First-principles data

Formula, Case, Functional, Remark, Greatest force pulling the departing fragment back [eV/Å], Rise of the departing fragment at the greatest force [Å]
"initially bare α-quartz SiO2(0001), closed by siloxane bridges, then modified (added HCl: 7.0 per nm²)", "recoil ejection of H from the surface, kick along the outward normal to the H atom and not to its ligands, which has 1 H-Cl bond to the surface or its ligands and lies 0.05 Å below the highest atom, 1.44 nm² cell at 0 K, one trajectory after a recoil of 6.211 eV, the departing fragment being the kicked atoms with any ligands that hung on them, less any that have broken away", r²SCAN molecular dynamics, -, 0.12, 0.03
"Si(111), with one H on each top Si atom, then modified (added HF: 5.2 per nm²)", "recoil ejection of SiF3 from the surface, kick along the outward normal to the group SiF3 as a whole, which has 1 Si-Si bond to the surface and whose Si lies 1.13 Å below the highest atom, 1.15 nm² cell at 0 K, one trajectory after a recoil of 6.271 eV, the departing fragment being the kicked atoms with any ligands that hung on them, less any that have broken away", r²SCAN molecular dynamics, -, 2.21, 2.55
initially clean W(110) surface with Cl at a coverage of 7.1 × 10¹⁴ cm⁻², "recoil ejection of W from the surface, kick along the outward normal to the W atom, which has 10 W-W and 2 W-Cl bonds to the surface and lies 1.93 Å below the highest atom, 0.85 nm² cell at 0 K, one trajectory after a recoil of 13.18 eV, the departing fragment being the kicked atoms with any ligands that hung on them, less any that have broken away", r²SCAN molecular dynamics, -, 6.86, 0.91
"amorphous HfO2 with 6.7 OH per nm², then modified (added HCl: 5.0 per nm²)", "recoil ejection of HfCl2 from the surface, 7.127 eV recoil of HfCl2 as a whole along the outward surface normal, 4 Hf-O and 1 Hf-Cl bonds to the surface, Hf 1.85 Å below the highest atom, 1.19 nm² cell, 0 K, single trajectory, departing fragment = kicked atoms plus any ligands still attached, minus any atoms that broke away", r²SCAN molecular dynamics, "may be off, as the trajectory didn't conserve energy well; a learned potential made the glass", 5.35, 0.64